Simulation summary

Compound & Space group & Theory & Result \\
\hline
Al2Ga2P3As & P3m1, #156 & LDA & V/N 20.5 Å^3/atom \\
ordered LaP0.5As0.5 & R-3m, #166 & LDA & electronic DOS in a window of about ±0.2 eV centered on the Fermi energy 0.134 states/eV per atom \\
ZrLi2AgNaO4 & Cm, #8 & r²SCAN & ε_∞ (isotropic average) 3.825; zero-frequency electronic refractive index (directional average) 1.956 \\
GaAl2MoSc2 & C2/m, #12 & optB86b-vdW & electronic DOS in a window of about ±0.4 eV centered on the Fermi energy 0.735 states/eV per atom \\